First-principles data

CaGa2Mg [Fm-3m, No. 225], (110) facet, 4.9 Å slab / GGA-PBEsol / theoretical band gap 0.00 eV
Se4TiZr [P2/m, No. 10] / rev-vdW-DF2 / DOS near E_F (about ±0.4 eV) 0.288 states/eV per atom